We ran r²SCAN+rVV10 on ThAgTlSe₃ (space group Cmcm, no. 63) (absolute temperature 300 K) and found that its lattice thermal conductivity κ_L in the a direction is 0.79 W m⁻¹ K⁻¹, its κ_L along b is 0.27 W m⁻¹ K⁻¹ and its lattice thermal conductivity along [001] is 0.64 W m⁻¹ K⁻¹.

We ran DFT-r2SCAN on AgCa (space group Cmcm, no. 63) and found that its RMS atomic displacement (Ca, a axis, 298 K) is 0.123 Å, its b-axis RMS displacement of Ca at 298 K is 0.120 Å, its rms displacement of Ca along c at 298 K is 0.128 Å, its RMS atomic displacement (Ag, a axis, 298 K) is 0.147 Å, its b-axis RMS displacement of Ag at 298 K is 0.125 Å and its rms displacement of Ag along c at 298 K is 0.113 Å.

When Cd₂P₃I (space group C2/c, no. 15) is calculated with DFT-r2SCAN, the Cd root mean square displacement (1D RMSD) at 298 K is 0.121 Å, the P root mean square displacement (1D RMSD) at 298 K is 0.091 Å and the I root mean square displacement (1D RMSD) at 298 K is 0.129 Å.

When holes in beta-MoMgO₄ is calculated with HSE06+SOC (remark: The holes are so heavy that they may hop rather than move in bands, which the calculation assumes), the thermopower at 600 K for a doping level of 1e+18 cm⁻³ is 807 uV/K, the thermopower at 600 K for a doping level of 1e+19 cm⁻³ is 609 uV/K, the thermopower at 600 K for a doping level of 1e+20 cm⁻³ is 411 uV/K and the thermopower at 600 K for a doping level of 1e+21 cm⁻³ is 218 uV/K.

When InNbF5 (space group Imma) is calculated with r²SCAN+rVV10, the ΔE_f is -2.83 eV atom⁻¹.

When SnGaAgSe₄ (space group I4̄, no. 82) (absolute temperature 300 K) is calculated with r²SCAN+rVV10, the cubic anharmonic force as a percentage of the harmonic force at classical thermal displacements is 20, the four-phonon scattering as a percentage of all scattering of heat-carrying phonons is 20 and the tunnelling contribution as a percentage of thermal conductivity is 3.

We ran DFT-r2SCAN on AgB₄O₆F (space group C2, no. 5) and found that its ferroelectric switching barrier (upper bound) is 506 meV per atom, its upper bound on the polar well depth is 115 meV per atom and its E_nonpolar − E_polar is 115 meV per atom.

When VSrO₃ (space group P2₁/m, no. 11) (absolute temperature 300 K) is calculated with r²SCAN+U, the lattice thermal conductivity κ_L of an individual 100 nm crystallite along the a axis is 3.0 W m⁻¹ K⁻¹, the b-axis κ_ph within one 100 nm crystallite is 4.8 W m⁻¹ K⁻¹ and the κ_L along c in a single 100 nm grain is 1.8 W m⁻¹ K⁻¹.

We ran DFT-r2SCAN on PtLa₆O₁₂ (space group R3̄, no. 148) (remark: without LO-TO splitting) and found that its top zone-centre optical mode is 612 1/cm.

When Ba4HfAs4 (space group P42/nmc) (at 300 K) is calculated with r²SCAN+rVV10, the phonon thermal conductivity (κ_ph) is 1.3 W m⁻¹ K⁻¹, the phonon thermal conductivity of the isotopically pure crystal is 1.3 W m⁻¹ K⁻¹, the lattice contribution to the thermal conductivity with 100 nm grains is 0.90 W m⁻¹ K⁻¹, the lattice thermal diffusivity is 1.1 mm²/s, the volumetric heat capacity at constant volume is 1.15 MJ/(m³ K) and the C_v-weighted anharmonic phonon linewidth as % of frequency is 2.5.

When IrTe2 (space group P-3m1) is calculated with DFT-r2SCAN, the λ_ep is 0.91, the relative contribution of the three lowest phonon branches to λ is 66 %, the superconducting T_c is 5.0 K, the anisotropic superconducting transition temperature is 5.1 K, the T_c^McMillan is 5.3 K and the Tc (Allen-Dynes) is 5.6 K.

When ZnBa₂TeO₆ (space group Fm3̄m, no. 225) is calculated with DFT-r2SCAN, the directionally averaged linear thermal expansion coefficient α_L at 100 K is 8.0 ×10⁻⁶ K⁻¹, the directionally averaged linear thermal expansion coefficient α_L at 200 K is 11.5 ×10⁻⁶ K⁻¹, the directionally averaged linear thermal expansion coefficient α_L at 300 K is 13.0 ×10⁻⁶ K⁻¹, the directionally averaged linear thermal expansion coefficient α_L at 400 K is 13.8 ×10⁻⁶ K⁻¹, the directionally averaged linear thermal expansion coefficient α_L at 500 K is 14.2 ×10⁻⁶ K⁻¹ and the directionally averaged linear thermal expansion coefficient α_L at 700 K is 14.5 ×10⁻⁶ K⁻¹.

We ran r²SCAN+SOC on Sr₂BaAsN (space group P4/mmm, no. 123) (remark: The undoped crystal's own electrons and holes change the coefficient by 10 μV/K or more up to 10¹⁹ per cm³ at 300 K, up to 10²⁰ at 600 K and up to 10²⁰ at 900 K, and the second set's often at heavier doping and lower temperature too. Those values, of which some even have their sign reversed, hang on the gap, and on giving electrons and holes the same relaxation time. r2SCAN usually makes a gap too narrow. HSE06 gives these bands a gap of 0.50 eV) and found that its undoped conductivity σ divided by scattering time τ at 300 K is 0.29 ×10¹⁸ per Ω m s, its undoped conductivity σ divided by scattering time τ at 600 K is 1.7 ×10¹⁸ per Ω m s and its undoped conductivity σ divided by scattering time τ at 900 K is 4.2 ×10¹⁸ per Ω m s.

We ran DFT-r2SCAN on L12 Ni₃Mn and found that its ω_max is 310 1/cm, its average phonon frequency is 213 1/cm, its Debye temp. (from avg. phonon frequency) is 409 K, its maximum phonon gap is 0 1/cm, its ZPE is 39.6 meV per atom and its c_v at 298 K is 0.394 J/(g K).

We ran DFT-HSE06 on the Se 3d5/2 core level of NbAgCs₂Se₄ (space group Fddd, no. 70) and found that its BE relative to the VBM is 52.21 eV.

We ran DFT-r2SCAN on V₂InYO₈ (space group I4̄m2, no. 119) and found that its nearest-neighbour V–O distance is 1.70 Å, its nearest-neighbour In–O distance is 2.22 Å and its nearest-neighbour Y–O distance is 2.24 Å.

When C₂H₆Ag₂N₁₂ (space group C2/c, no. 15) is calculated with r²SCAN+SOC (remark: The undoped crystal's own electrons and holes change the coefficient by 10 μV/K or more up to 10¹⁸ per cm³ at 600 K and up to 10¹⁹ at 900 K, and the second set's often at heavier doping and lower temperature too. Those values hang on the gap, and on giving electrons and holes the same relaxation time. r2SCAN usually makes a gap too narrow. HSE06 gives these bands a gap of 1.70 eV), the S (undoped, 600 K) is 584 uV/K and the S (undoped, 900 K) is 430 uV/K.

We ran HSE06+SOC on conduction electrons in CeSr₂O₄ (space group Pbam, no. 55) (remark: The electrons are so heavy that they may hop rather than move in bands, which the calculation assumes) and found that its thermopower at 300 K for a doping level of 1e+18 cm⁻³ is -760 uV/K, its thermopower at 300 K for a doping level of 1e+19 cm⁻³ is -562 uV/K, its thermopower at 300 K for a doping level of 1e+20 cm⁻³ is -364 uV/K and its thermopower at 300 K for a doping level of 1e+21 cm⁻³ is -170 uV/K.

When conduction electrons in SmSF (space group P4/nmm, no. 129) is calculated with r²SCAN+SOC, the maximum power factor divided by relaxation time at 300 K is 3.1 ×10¹⁰ W/(m K² s), the maximum power factor divided by relaxation time at 600 K is 8.7 ×10¹⁰ W/(m K² s) and the maximum power factor divided by relaxation time at 900 K is 16 ×10¹⁰ W/(m K² s).

We ran r²SCAN+U on gaspéite (NiCO₃) and found that its c_v at 298 K is 0.632 J/(g K).

We ran r²SCAN+SOC on Sn₅Se₇ (space group C2/m, no. 12) (remark: The undoped crystal's own electrons and holes change the coefficient by 10 μV/K or more up to 10²⁰ per cm³ at 300 K, up to 10²¹ at 600 K and up to 10²¹ at 900 K, and the second set's often at heavier doping and lower temperature too. Those values, of which some even have their sign reversed, hang on the overlap, and on giving electrons and holes the same relaxation time. r2SCAN can close a real gap. HSE06 gives these bands no gap) and found that its number density of carriers of each sign without doping at 300 K is 2.1e+20 cm⁻³, its number density of carriers of each sign without doping at 600 K is 3.1e+20 cm⁻³ and its number density of carriers of each sign without doping at 900 K is 4.5e+20 cm⁻³.

We ran r²SCAN+SOC on holes in M-fergusonite NbPrO₄ and found that its thermopower at 900 K for a doping level of 1e+18 cm⁻³ is 824 uV/K, its thermopower at 900 K for a doping level of 1e+19 cm⁻³ is 626 uV/K, its thermopower at 900 K for a doping level of 1e+20 cm⁻³ is 428 uV/K and its thermopower at 900 K for a doping level of 1e+21 cm⁻³ is 235 uV/K.

We ran r²SCAN+U on FeTmO₃ (space group P6₃cm, no. 185) (remark: without LO-TO splitting) and found that its top zone-centre optical mode is 718 1/cm.

When Al₂GaInO₆ (space group C2/c, no. 15) is calculated with DFT-r2SCAN, the nearest-neighbour Al–O distance is 1.76 Å, the nearest-neighbour Ga–O distance is 1.83 Å and the nearest-neighbour In–O distance is 2.21 Å.

When conduction electrons in BiAgBaTe₃ (space group P2₁/m, no. 11) is calculated with HSE06+SOC, the thermopower at 900 K for a doping level of 1e+18 cm⁻³ is -226 uV/K, the thermopower at 900 K for a doping level of 1e+19 cm⁻³ is -288 uV/K, the thermopower at 900 K for a doping level of 1e+20 cm⁻³ is -150 uV/K and the thermopower at 900 K for a doping level of 1e+21 cm⁻³ is -28 uV/K.

We ran r²SCAN+SOC on holes in BiAgTe₂ (space group R3̄m, no. 166) (remark: The undoped crystal's own electrons and holes change the coefficient by 10 μV/K or more up to 10²⁰ per cm³ at 300 K, up to 10²⁰ at 600 K and up to 10²¹ at 900 K, and the second set's often at heavier doping and lower temperature too. Those values hang on the overlap, and on giving electrons and holes the same relaxation time. r2SCAN can close a real gap. HSE06 gives these bands a gap of 0.15 eV) and found that its thermopower at 600 K for a doping level of 1e+18 cm⁻³ is 24 uV/K, its thermopower at 600 K for a doping level of 1e+19 cm⁻³ is 33 uV/K, its thermopower at 600 K for a doping level of 1e+20 cm⁻³ is 104 uV/K and its thermopower at 600 K for a doping level of 1e+21 cm⁻³ is 99 uV/K.

We ran DFT-r2SCAN on MnYGe (space group Pnma, no. 62) and found that its RMS atomic displacement (Ge, a axis, 298 K) is 0.077 Å, its b-axis RMS displacement of Ge at 298 K is 0.072 Å and its rms displacement of Ge along c at 298 K is 0.092 Å.

When NaAlAsO₄F (space group C2/c, no. 15) (absolute temperature 600 K) is calculated with DFT-r2SCAN, the phonon frequency at 50% of cumulative κ_lat (grain size 100 nm) is 96 1/cm and the phonon frequency at 90% of cumulative κ_lat (grain size 100 nm) is 431 1/cm.

When Ti₂CuO₅ (space group C2/c, no. 15) is calculated with r²SCAN and HSE06, the low-frequency dielectric constant is 26.1.

When TiBi₂O₅ (space group Cmc2₁, no. 36) (absolute temperature 300 K) is calculated with DFT-r2SCAN, the cubic anharmonic force as a percentage of the harmonic force at classical thermal displacements is 15, the four-phonon scattering as a percentage of all scattering of heat-carrying phonons is 20 and the tunnelling contribution as a percentage of thermal conductivity is 35.

We ran r²SCAN+rVV10 on AlSr₂GeP (space group P2₁/m, no. 11) and found that its Sr root mean square displacement (1D RMSD) at 298 K is 0.111 Å, its Al root mean square displacement (1D RMSD) at 298 K is 0.105 Å, its Ge root mean square displacement (1D RMSD) at 298 K is 0.111 Å and its P root mean square displacement (1D RMSD) at 298 K is 0.101 Å.

We ran HSE06+SOC on holes in Hg₂As₃Br (space group C2/c, no. 15) and found that its thermopower at 300 K for a doping level of 1e+18 cm⁻³ is 523 uV/K, its thermopower at 300 K for a doping level of 1e+19 cm⁻³ is 326 uV/K, its thermopower at 300 K for a doping level of 1e+20 cm⁻³ is 147 uV/K and its thermopower at 300 K for a doping level of 1e+21 cm⁻³ is 73 uV/K.